crystal, space group, method, result
FrAl2F7, P2/m, r2SCAN shifted to the HSE06 gap, threshold energy for direct absorption of 1 per micrometer 9.14 eV; calculated optical absorption onset relative to Eg 0.41 eV; threshold energy for direct absorption of 10 per micrometer 10.29 eV; direct absorption coefficient at 589 nm 0.00 per μm; ideal solar cell efficiency for a 0.5 μm thick absorber with direct absorption only 0.0 %
Sr2AuAs, R-3m, r2SCAN+rVV10, Sr–As nearest-neighbor distance 3.08 angstrom; Sr–Au nearest-neighbor distance 3.26 angstrom
Sr8AgZn2, Cm, r²SCAN, ΔHf 0.0 eV/atom
MgCuAgZn, F-43m, r²SCAN, 3d-projected local density of states at the Fermi level per eV per copper atom 0.060; 4d-projected local density of states at the Fermi level per eV per silver atom 0.032; 3d-projected local density of states at the Fermi level per eV per zinc atom 0.005
Mg3NbFe8, R3m, r²SCAN, ⟨q_Bader⟩(Mg) 1.56 e; ⟨q_Bader⟩(Nb) 0.70 e; ⟨q_Bader⟩(Fe) -0.67 e
NiCO4, P21, r2SCAN+U, VBM offset between the two spin channels 0.01 eV; energy separation between the spin-up and spin-down conduction band minima 1.54 eV
MgPt2B, P6222, r²SCAN, σ_abs/V for a small spherical nanoparticle in water at λ = 400–700 nm 20 μm²/μm³; σ_abs/V for a small spherical nanoparticle in water at λ = 700–1350 nm 6.5 μm²/μm³
Sc4Mo2Ga3C3, C2/c, r²SCAN, average volume per atom 15 Å³/atom
Li2BiPuS4, P2/m, r²SCAN, Bi 6s orbital occupancy per atom 2.0; centroid of the occupied Bi 6s PDOS (E_VBM = 0) -10.32 eV; Bi 6p orbital occupancy per atom 2.1; Pu 6d orbital occupancy per atom 2.1; Pu 5f orbital occupancy per atom 5.3; centroid of the occupied Pu 5f PDOS (E_VBM = 0) -0.55 eV
La2RhAg, R-3m, r²SCAN, La 5d orbital occupancy per atom 2.1; occupied La 5d band centre relative to EF -2.00 eV; La 4f orbital occupancy per atom 0.2; occupied La 4f band centre relative to EF -2.06 eV; Rh 4d orbital occupancy per atom 8.3; occupied Rh 4d band centre relative to EF -2.60 eV
Mg8Ga2Si, C2/m, r²SCAN, 4s-projected local density of states at the Fermi level per eV per gallium atom 0.039; 4p-projected local density of states at the Fermi level per eV per gallium atom 0.22; 3p-projected local density of states at the Fermi level per eV per silicon atom 0.15
Cs4SrPu3O12, Im-3m, r²SCAN, valence band effective density of states Nv at 300 K 3.6e+19 cm⁻³; energy offset ΔE to the next same-spin valence band 0.25 eV; absolute energy difference between the majority- and minority-spin VBMs 1.05 eV
LaMgAuTe3, P21/m, r2SCAN+rVV10, C44 22.7 GPa; C55 20.7 GPa; C66 30.8 GPa; C15 -7.4 GPa; C25 -3.0 GPa; C35 -4.4 GPa
ScCu4Zn4, I4/mmm, r²SCAN, worst-axis ρ0λ 12.5 ×10⁻¹⁶ Ω m²
BaSnB12, Fm-3m, r2SCAN shifted to the HSE06 gap, long-wavelength refractive index 3.16; electronic dielectric constant 9.96; index of refraction at 589 nm 3.53; threshold energy for direct absorption of 1 per micrometer 2.55 eV; calculated optical absorption onset relative to Eg 1.69 eV; threshold energy for direct absorption of 10 per micrometer 3.03 eV
TiPtCuIn, F-43m, r²SCAN, imaginary part of the dielectric constant due to interband transitions at 3 eV 13; imaginary part of the dielectric constant due to interband transitions at 5 eV 15
C8H9F8N4NiP, C2/c, r2SCAN+rVV10, antiferromagnetic-to-paramagnetic transition temperature 9.9 K; mean-field ordering temperature 14 K; Weiss temperature θW -14 K; spin-wave bandwidth 3.7 meV; largest spin-wave velocity 2.5 km/s; magnon velocity (minimum) 1.4 km/s
PbBi2Ta2O9, Cmcm, r²SCAN, ⟨q_Bader⟩(Pb) 1.46 e; ⟨q_Bader⟩(Bi) 1.98 e; ⟨q_Bader⟩(Ta) 3.02 e; ⟨q_Bader⟩(O) -1.27 e
CsNa2PS4, I-42m, r2SCAN+rVV10, mean Cs Bader volume 36.2 Å^3; mean Na Bader volume 10.9 Å^3; mean P Bader volume 10.4 Å^3; mean S Bader volume 36.2 Å^3
CrVO3, P-1, r2SCAN+U, maximum local spin magnetic moment μ_spin within a sphere 2.40 μ_B
C17H10BrNO4, P21, r2SCAN+rVV10, average volume per atom 11 Å³/atom
Mn2(BO3)F, Pnma, r2SCAN+U, C44 24.1 GPa; C55 55.9 GPa; C66 30.1 GPa
Cs4AgI3, Cmmm, r2SCAN+rVV10, "hole effective mass along [001] 1.5 mₑ; m*h,b 18 mₑ"
MgIrGa, I4mm, r²SCAN, ⟨q_Bader⟩(Mg) 1.61 e; ⟨q_Bader⟩(Ir) -1.67 e; ⟨q_Bader⟩(Ga) 0.06 e